crystal, symmetry, system, theory, remark, result
MgSrBaAs2, No. 36, -, DFT (LDA), -, electron effective mass m* 0.33 m_e
AlSrSiH (11-20), No. 156, 4.2 Å thin film, HSEsol, doubtful: it includes the strain energy of another functional's geometry, surface energy per unit area 1.02 J/m2
Au2Cu2SnSb, I4mm, -, DFT-r2SCAN, -, volume 18.4 Å³ per atom
Zr2TaGe6, C222, -, DFT-PBEsol, -, volume 16.9 Å³ per atom
NiCoMo, No. 156, -, EAM (force field), -, volume 13.0 Å³ per atom
Zn3Mg2S3O2, No. 1, -, MACE-MPA-0+D3(BJ) (machine-learned potential), -, modulus of rigidity (Hill average) 27.38 GPa; Hill Young's modulus E_H 73.67 GPa; highest Γ-point phonon frequency of the simulation cell 478.2 1/cm; enthalpy of mixing ΔH_mix from the C2 end members Mg2Zn3O5 and Mg2Zn3S5 28.42 meV/atom; Poisson's ratio (Hill) 0.345; longitudinal sound velocity v_l (polycrystalline) 5.549 km/s
AuLa2 (001), No. 62, 14.1 Å thin film, r²SCAN+SOC, -, work function 2.54 eV
BaCoAuP, P4/nmm, -, SevenNet-l3i5 (machine-learned potential), -, modulus of rigidity (Hill average) 24.34 GPa; Hill Young's modulus E_H 64.56 GPa; stiffness matrix element C11 131.0 GPa; stiffness matrix element C12 43.46 GPa; stiffness matrix element C13 36.65 GPa; stiffness matrix element C33 79.71 GPa